{"formula": "Hf2CrSi2", "sg": "#127", "xc": "HSE06", "remark": "doubtful: it includes the strain energy of another functional's geometry", "formation energy [eV per atom]": -0.5}
{"formula": "HfZr4SSe9", "sg": "#8", "xc": "LDA", "remark": "doubtful: it includes the strain energy of another functional's geometry", "formation energy [eV per atom]": -1.4}